| crystal | symmetry | theory | formation energy [eV/atom] |
|---|---|---|---|
| Pa<sub>3</sub>NiAs<sub>6</sub> | P4/nmm, tetragonal | DFT-r2SCAN | -0.99 |